First-principles data

r2SCAN gives Ni5B3 (C2/m) a net magnetic moment μ of 0.00 μB/atom. r2SCAN predicts that AlB2-type TaB2 (P6/mmm) has a net magnetic moment μ of 0.00 μB/atom. r2SCAN gives Sc3Ir3SiP2 (P-62m, hexagonal) a net magnetic moment μ of 0.00 μB/atom. r2SCAN predicts that L12 Ni3Sn (Pm-3m, cubic) has a net magnetic moment μ of 0.00 μB/atom. r²SCAN+U+rVV10 predicts that Ni2O3 (R-3c, rhombohedral) has a net magnetic moment μ of 0.40 μB/atom. r2SCAN predicts that pyrite-type CoSe2 has a net magnetic moment μ of 0.33 μB/atom. r²SCAN+U gives Ti3RuO8 (Cm) a net magnetic moment μ of 0.06 μB/atom. r²SCAN+rVV10 gives V3Tc3MnRu (R3m, rhombohedral) a net magnetic moment μ of 0.42 μB/atom.